Calculated properties

PaRu<sub>2</sub>In [I4/mmm], Sn<sub>In</sub>, 25% Sn-doped, under -0.8% (001) epitaxial strain by revTPSS (remark: doubtful: the average over energy may be far from the value at the Fermi level itself, and can even change the other way) -> density of states within about 0.4 eV of the Fermi energy 0.992 states/eV per atom
BaLaFeO<sub>4</sub> [I4mm], Ba<sub>La</sub><sup>×</sup>, supercell of 35 atoms by PBEsol -> density of states within about 0.4 eV of the Fermi energy 0.315 states/eV per atom, near-E<sub>F</sub> spin polarization -51.30 %, net spin magnetic moment per cell 16.63 Bohr magnetons, max. atomic spin moment m<sub>s</sub> 2.820 Bohr magnetons
ordered Sn<sub>0.5</sub>Ge<sub>0.125</sub>Si<sub>0.375</sub> [P1], V<sub>Ge</sub><sup>×</sup>, supercell of 32 atoms by HLE17 -> density of states within about 0.4 eV of the Fermi energy 0.199 states/eV per atom
MgPt<sub>5</sub>P [P4/mmm], Cl<sub>P</sub>, on 1 of 4 sublattice sites by AM05 -> density of states within about 0.4 eV of the Fermi energy 0.457 states/eV per atom
Sr<sub>3</sub>BiS<sub>4</sub> [I4/mmm], H<sub>i</sub><sup>×</sup>, supercell of 32 atoms by r2SCAN -> density of states within about 0.4 eV of the Fermi energy 0.126 states/eV per atom
MgFePd<sub>6</sub> [P4/mmm], Cd<sub>Mg</sub>, on 1 of 4 sublattice sites by HSE06 -> density of states within about 0.4 eV of the Fermi energy 0.466 states/eV per atom, near-E<sub>F</sub> spin polarization -39.14 %, net spin magnetic moment per cell 19.98 Bohr magnetons, max. atomic spin moment m<sub>s</sub> 3.827 Bohr magnetons
Ti<sub>8</sub>CoRhAl<sub>6</sub> [P1] by PBEsol -> density of states within about 0.4 eV of the Fermi energy 0.903 states/eV per atom, alloy formation enthalpy from the Cm parent compounds Ti<sub>4</sub>CoAl<sub>3</sub> and Ti<sub>4</sub>RhAl<sub>3</sub> 1.842 meV/atom
Ti<sub>5</sub>PdSb<sub>2</sub> [C2/c], vanadium incorporated on the Ti sublattice (6-fold site), on 1 of 20 sublattice sites by HSE06 -> density of states within about 0.4 eV of the Fermi energy 0.772 states/eV per atom
Au<sub>2</sub>Ag [I4/mmm] by r2SCAN (remark: doubtful) -> density of states within about 0.4 eV of the Fermi energy 0.272 states/eV per atom
ordered NbAs<sub>0.375</sub>P<sub>0.625</sub> [Cmm2], V<sub>P</sub><sup>×</sup> (site 1 of 3), supercell of 32 atoms by PBEsol -> density of states within about 0.4 eV of the Fermi energy 0.385 states/eV per atom
RuPtNiAl<sub>3</sub> [P4mm] by PBEsol -> density of states within about 0.4 eV of the Fermi energy 0.318 states/eV per atom
Ba<sub>5</sub>Al<sub>5</sub>P [P-6m2] by r2SCAN -> density of states within about 0.4 eV of the Fermi energy 0.368 states/eV per atom